Task: estimate the DFT-LDA result for PtPdS<sub>4</sub>Cl<sub>4</sub> (space group P-1).
Answer: ΔE<sub>mix</sub> vs. C2/m PtS<sub>2</sub>Cl<sub>2</sub> and C2/m PdS<sub>2</sub>Cl<sub>2</sub> -0.319 meV/atom